{"compound": "MgSiO3 orthopyroxene", "system": "[010]–[001] shear strain: +4.5%", "method": "DFT-PBEsol", "calculated bandgap energy [eV]": 4.73, "lab value": "unstrained MgSiO3 (enstatite, Pbca): band gap = 8.8 eV (300 K, normal-incidence specular reflectance)"}
{"compound": "tetragonal PtAlIn", "space_group": "P4/nmm", "method": "PET-OMat-S (machine-learned potential)", "E_f [eV atom⁻¹]": -0.68}
{"compound": "LaCuOSe", "space_group": "P4/nmm", "method": "PBEsol+U", "directional harmonic mean hole mass ⟨1/m_h*⟩⁻¹ [m0]": 0.519, "lab value": "LaCuOSe (P4/nmm): hole mass = 1.6 m_e (film, 1.7e+21 carriers per cm³, Mg-doped, degenerate, Drude analysis with Hall data, free-carrier absorption)"}
{"compound": "C12H28NiP2Se4", "space_group": "P21/c", "system": "at 6 GPa", "method": "DFT (LDA)", "electron effective mass [m0]": 1.85}
{"compound": "Gd2Mn2O7", "space_group": "C2/m", "system": "-3.6% uniaxial strain along [100]", "method": "PBEsol+SOC", "DOS near E_F (about ±0.4 eV) [states/eV per atom]": 0.329, "maximum atom-resolved spin moment [Bohr magnetons]": 6.779, "largest orbital moment magnitude on any atom [Bohr magnetons]": 0.023}
{"compound": "ZrVS2Se2", "space_group": "P-6m2", "method": "DFT-HSE06", "calculated bandgap energy [eV]": 0.00}
{"compound": "orthorhombic Al3B2As5", "space_group": "Imm2", "system": "in the unit cell of Ga3B2As5", "method": "MS0", "directional harmonic mean hole mass ⟨1/m_h*⟩⁻¹ [m0]": 0.261}
{"compound": "tetragonal ZrAgGe", "space_group": "P4/nmm", "method": "N12", "volume per atom [A^3/atom]": 17.9}